Calculated properties

Crystal  Space group  Theory  Mean atomic volume [Å^3/atom]
KSe2Br4  No. 1  r2SCAN+rVV10  33.6
Sc4CoRu2In  R-3m  DFT-r2SCAN  17.5